{"formula": "gas-phase proton-transfer reaction TiH₂F₂ + H₂ → TiH₃F + HF", "xc": "ωB97X-D3(BJ)", "Ti-H distance (new bond in the first product) [Å]": 1.69, "Ti-H Mayer bond order (new bond in the first product)": 0.97, "Hirshfeld charge on the Ti in the first product [e]": 0.62, "H-F distance (new bond in the second product) [Å]": 0.93, "H-F Mayer bond order (new bond in the second product)": 0.97}